Simulation summary

Calculations on the reaction O-H* + SiMe3(NHSiMe3) → O-SiMe3* + SiMe3(NH2) (SiMe3(NHSiMe3) = hexamethyldisilazane) on amorphous HfO2 with 6.7 OH per nm² (1.19 nm² cell, gas at 10 Pa) with transition-state theory on HSE06-D3(BJ)//r2SCAN+rVV10 (remark: r2SCAN+rVV10 missed its lab check on sticking probabilities; a lower path may exist; one patch of a glass that a learned potential made) yield a log10 of net reaction events per site per second at 150 °C, disregarding competing reactions of -1.9, a log10 of net reaction events per site per second at 250 °C, disregarding competing reactions of -2.0, a log10 of net reaction events per site per second at 350 °C, disregarding competing reactions of -2.2 and a log10 of net reaction events per site per second at 450 °C, disregarding competing reactions of -2.3.